Calculated properties

| Formula | Symmetry | Functional | Volume dependence of the magnetic moment, ∂ln m/∂ln V | Bulk modulus B [GPa] |
|---|---|---|---|---|
| GaFeTa4 | #124 | DFT (r2SCAN) | 2.45 | 202 |
| CoGeAsO6 | C2/c | r2SCAN+U | -0.05 | 199 |